Calculated properties

| crystal | system | method | remark | result |
|---|---|---|---|---|
| amorphous InGaZnO4 (quenching rate = 3 K/ps) with one O atom replaced by F | at an O site originally bonded to Ga at 1.90 Å, Zn at 1.92 Å, Zn at 2.01 Å, In at 2.30 Å, Fermi level at the conduction band minimum, against ½F2 and ½O2 | r²SCAN | a learned potential made the glass; not checked against measurements; one site in one model | formation energy (charge +1) -0.69 eV |
| CNH on the Al/Ir-terminated (110) surface of IrAl | - | r2SCAN+rVV10//rev-vdW-DF2 | the same calculation in rev-vdW-DF2 missed its lab check | formation energy (against CH4(g), NH3(g) and H2(g)) 1.65 eV |
| cyclo-CH2CH2CH2CH2CH/TiN(100) (N/Ti termination) | - | r2SCAN+rVV10//rev-vdW-DF2 | the same calculation in rev-vdW-DF2 missed its lab check | formation energy (against CH4(g) and H2(g)) 4.04 eV |
| CCHCHCC(CHC)CHO/Ru(10-15) | - | optB88-vdW//rev-vdW-DF2 | the same calculation in rev-vdW-DF2 missed its lab check | formation energy (against CH4(g), H2O(g) and H2(g)) 7.70 eV |
| AlHCl/Co(0001) | - | optB88-vdW//rev-vdW-DF2 | the same calculation in rev-vdW-DF2 missed its lab check | formation energy (against Al(s) and HCl(g)) -2.15 eV |
| NH on the Al/Sc-terminated (111) surface of Al3Sc | - | optB88-vdW//rev-vdW-DF2 | the same calculation in rev-vdW-DF2 missed its lab check | formation energy (against NH3(g) and H2(g)) -1.31 eV |
| SiHCl2(ads) on the mixed Mo–Si termination of tetragonal MoSi2(110) | - | r2SCAN+rVV10//rev-vdW-DF2 | the same calculation in rev-vdW-DF2 missed its lab check | formation energy (against HCl(g), SiH4(g) and H2(g)) -3.00 eV |
| Zr(CH3)Cp2 adsorbed on Si-terminated ZrSi2(021) (axes c < a < b) | - | r2SCAN+rVV10//rev-vdW-DF2 | the same calculation in rev-vdW-DF2 missed its lab check | formation energy (against Zr(s), CH4(g) and H2(g)) 9.86 eV |